InMg5 (P-62m, #189) was studied in DFT (r2SCAN), where its partial DOS of In 5s states at EF per eV and In atom equals 0.16 and its partial DOS of In 5p states at EF per eV and In atom equals 0.29.

Within DFT (r2SCAN), MoNiRu (P21/m) is found to have a partial DOS of Mo 4d states at EF per eV and Mo atom of 0.75, a partial DOS of Ni 3d states at EF per eV and Ni atom of 0.71 and a partial DOS of Ru 4d states at EF per eV and Ru atom of 0.63.